First-principles data

Formula & Space group & Case & Theory & Remark & Result \\
\hline
monoclinic Ga2Al8P4SbAs5 & C2, #5 & - & GGA-PBEsol & - & electron effective mass m* 0.33 m_e \\
monoclinic Sn2Si3C2Ge3 & C2, #5 & In replacing Sn, 1 of 6 replaced & BLYP & doubtful: it includes the strain energy of another functional's geometry & energy of substitution 0.13 eV \\
trigonal MgAu2AgAl2 & P-3m1, #164 & (10-10) facet, 7.8 Å thin film & r²SCAN & - & surface energy 1.07 J m-2 \\
CoNi2Cu & I4/mmm & (100) surface, 5.2 Å film & EAM (force field) & - & surface energy 1.83 J m-2 \\
tetragonal LaAgOSe & P4/nmm, #129 & (100) facet, 10.2 Å thin film & GGA-PBEsol & - & conduction band minimum below the vacuum level 2.88 eV \\
In2Ga6Se7S & - & Te substituting for Se (site 1 of 7) in a sheet, 1 in 14 & r²SCAN & - & conduction band minimum below the vacuum level 3.86 eV \\
orthorhombic Cu2Au6In & Immm, #71 & - & GGA-PBEsol & - & formation energy per atom -0.06 eV per atom \\
Mg2Y & I41/amd & (001) surface, 13.8 Å film & GGA-PBEsol & - & calculated band-gap energy 0.00 eV \\
trigonal KAg3CdC6N6 & P312, #149 & neutral C vacancy defect, 34-atom cell, chemical potentials of the pure elements & DFT-LDA & doubtful: it includes the strain energy of another functional's geometry & E_form 3.75 eV \\
NaBaGaF6 & P312 & neutral H interstitial, 27-atom cell, from the pure elements & HSE & - & E_form 2.42 eV \\
orthorhombic Hf2ZrO & Pnna, #52 & - & MS1 & doubtful: it includes the strain energy of another functional's geometry & formation energy per atom -1.40 eV per atom \\
hexagonal KBaMo6Te6 & P-6, #174 & - & r2SCAN+SOC & doubtful & near-Fermi-level density of states (DOS, window half-width ≈ 0.4 eV) 0.278 states/eV per atom \\